At the HSE06 level, Ga substituting for Zn in Sc4Ir2PdZn (R-3m) (1 in 4) shows a density of states within about 0.4 eV of the Fermi level of 0.411 states/eV per atom.

At the r²SCAN level, the (0 1 0) surface of Sr₂AgAl (P2₁/m, monoclinic) (7.0 Å thick layer) shows a density of states within about 0.2 eV of the Fermi level of 0.661 states/eV per atom.

At the HLE17 level, the (1 0 0) surface of ordered In₀.₈Al₀.₂P₀.₂Sb₀.₈ (Imm2, orthorhombic) (8.9 Å thick layer) shows an ionization energy of 5.84 eV.

At the HISS level, the (1 1 0) surface of Rb₂RhCo₂S₄ (Fmmm, orthorhombic) (7.4 Å thick layer) shows a net moment of 0.48 μB/atom.